DFT-PBEsol run on orthorhombic BeHg₃S₂Se₂ in Fmm2 finished: transverse speed of sound in a polycrystal = 1.698 km/s, elastic Debye temperature = 198.4 K
PET-OMat-S (machine-learned potential) run on Ag2In2SeS3 in Pm finished: transverse speed of sound in a polycrystal = 1.605 km/s, elastic Debye temperature = 179.7 K
DFT-PBEsol run on CdPb4S5 in Immm finished: transverse speed of sound in a polycrystal = 1.924 km/s, elastic Debye temperature = 220.5 K
PET-OMat-S (machine-learned potential) run on tetragonal La₄SnSeS₂ in I4̄m2 finished: transverse speed of sound in a polycrystal = 2.347 km/s, elastic Debye temperature = 254.0 K
DFT-r2SCAN run on tetragonal ordered Sn₀.₂Si₀.₈C in I4̄ finished: transverse speed of sound in a polycrystal = 6.361 km/s, elastic Debye temperature = 929.7 K
DFT-PBEsol run on NaAg2BiBrCl5 in P1 finished: transverse speed of sound in a polycrystal = 1.140 km/s, elastic Debye temperature = 129.9 K
DFT-r2SCAN run on beta-zirconium monosilicide in Cmcm finished: transverse speed of sound in a polycrystal = 4.144 km/s, elastic Debye temperature = 525.4 K
HISS run on monoclinic ordered Sc₀.₅Al₀.₂₅Ga₀.₂₅N in C2/m finished: transverse speed of sound in a polycrystal = 5.426 km/s, elastic Debye temperature = 835.1 K
PET-OMAD-S (machine-learned potential) run on tetragonal Cu₂InBS₄ in I4̄ finished: transverse speed of sound in a polycrystal = 2.741 km/s, elastic Debye temperature = 355.5 K
DFT-HSE06 run on monoclinic AuGeAs₂ in C2/m finished: transverse speed of sound in a polycrystal = 2.099 km/s, elastic Debye temperature = 255.7 K
DFT-PBEsol run on triclinic ZnInGaS₃Te in P1 finished: transverse speed of sound in a polycrystal = 2.160 km/s, elastic Debye temperature = 246.4 K
DFT-PBEsol run on orthorhombic B₅P₄Sb in Imm2 finished: transverse speed of sound in a polycrystal = 5.981 km/s, elastic Debye temperature = 839.9 K
PET-OMat-S (machine-learned potential) run on Ag3RhCu6 in Pm finished: transverse speed of sound in a polycrystal = 2.079 km/s, elastic Debye temperature = 289.0 K
DFT-PBEsol run on orthorhombic Ba₂ZnO₃ in Cmc2₁ finished: transverse speed of sound in a polycrystal = 2.075 km/s, elastic Debye temperature = 265.4 K
DFT-PBEsol run on orthorhombic ordered Sn₀.₅Si₀.₅O₂ in P222₁ finished: transverse speed of sound in a polycrystal = 2.276 km/s, elastic Debye temperature = 288.8 K
DFT-PBEsol run on K2Ca2IBr5 in Amm2 finished: transverse speed of sound in a polycrystal = 1.321 km/s, elastic Debye temperature = 138.4 K
DFT-PBEsol run on Hf4Ge4Se3S in I4mm finished: transverse speed of sound in a polycrystal = 2.899 km/s, elastic Debye temperature = 365.0 K
SevenNet-0+D3(BJ) (machine-learned potential) run on Ag4Sn2SeS3Te2 in P1 finished: transverse speed of sound in a polycrystal = 0.909 km/s, elastic Debye temperature = 102.4 K
DFT-HSE06 run on orthorhombic MoRh₂Zn in Pmmm finished: transverse speed of sound in a polycrystal = 3.139 km/s, elastic Debye temperature = 433.6 K
DFT-r2SCAN run on Cu2InGaSe4 in I-4 finished: transverse speed of sound in a polycrystal = 2.194 km/s, elastic Debye temperature = 256.3 K
MACE-MPA-0 (machine-learned potential) run on monoclinic ordered Ba₀.₅Sr₁.₅SnS₄ in C2 finished: transverse speed of sound in a polycrystal = 2.076 km/s, elastic Debye temperature = 224.0 K
DFT-PBEsol run on orthorhombic CsAgCdSe₂ in Cmme finished: transverse speed of sound in a polycrystal = 1.208 km/s, elastic Debye temperature = 129.7 K
DFT-r2SCAN run on orthorhombic titanium monoaluminide in Pnma finished: transverse speed of sound in a polycrystal = 4.368 km/s, elastic Debye temperature = 572.4 K
DFT-HSE06 run on orthorhombic NbRuIrCu in Pmmm finished: transverse speed of sound in a polycrystal = 2.884 km/s, elastic Debye temperature = 398.6 K